First-principles data

Q: What does HSE give for a H interstitial (H_i) in Ga2SiS (I-42d)?
A: The transition level above valence band (+1/-1) is 1.38 eV and the transition level below conduction band (+1/-1) is 0.74 eV.

Q: What does r²SCAN give for the dilute limit of Nb doping in delta-SnAu (remark: it replaces Au)?
A: The heat of solution at saturation is 1.11 eV and the change of volume is -0.5 Å³ per solute atom.

Q: What does r²SCAN+U give for a random alloy of Ni2Si0.75Fe0.25O4 (Fd-3m)?
A: The mixing energy is 4.5 meV/atom, the interaction parameter is 0.167 eV per shared site, the net spin moment is 0.36 μB/atom, the density is 5.38 g/cm³ and the volume above Vegard's law is 0.2 %.

Task: estimate the r²SCAN result for the (1 0 0) facet of Zn4Y3Si4 (Immm) (Zn4Y3Si4-terminated, with Zn4Y3Si4 beneath).
Answer: surface energy 1.5 J/m²

Task: estimate the r²SCAN result for the (1 0 1) facet of ZnCuPt2 (I4/mmm) (terminated by half a layer of Zn, with Pt beneath).
Answer: tensile surface stress averaged over directions 1.9 N/m

Task: estimate the r²SCAN with HSE06 band edges result for a vanadium-for-Ca substitution in CaB2C2 (I4/mcm).
Answer: zero phonon line (electron capture at charge +1) 0.54 eV, relaxation energy (electron capture at charge +1) 0.44 eV, mean phonon energy (electron capture at charge +1) 40 meV, lower bound on the Huang Rhys factor (electron capture at charge +1) 11.0 and classical barrier to nonradiative capture (electron capture at charge +1) 0.01 eV

Task: estimate the HSE result for the (0 0 1) facet of MoVGa2O6 (C2/c) (terminated by 3 O, with Ga beneath, from the bulk band edges).
Answer: ionization potential 5.2 eV

Task: estimate the r²SCAN with HSE06 band edges result for a vacant Ga site (Va_Ga) in CuPt-ordered GaInP2 (R3m).
Answer: transition level above valence band (+1/0) 0.81 eV and transition level below conduction band (+1/0) 0.67 eV